Calculated properties

## Ni3Pt4 (space group I4/mmm), (107) surface
r²SCAN results
WF: 5.09 eV

## cobalt thorium telluride (CoTh₃Te₂) (space group Cmcm), (101) face
r²SCAN results
WF: 3.03 eV

## Cu11In9 (space group P2/m), (11-4) surface
r²SCAN results
WF: 4.38 eV

## intermetallic RhIr₄(101) surface (space group I4/m)
r²SCAN results
WF: 4.93 eV

## intermetallic Ir₂Ga₅(101̄) surface (space group C2/c)
r²SCAN results
WF: 4.47 eV

## Cu₅Ge₂Se₇(201̄) surface (space group C2)
r²SCAN results
WF: 5.22 eV

## SrGe2 (space group P-3m1), (11-22) surface
r²SCAN+rVV10 results
WF: 3.17 eV

## BCl₃Y₃(100) surface (space group I4₁32)
r²SCAN results
WF: 2.47 eV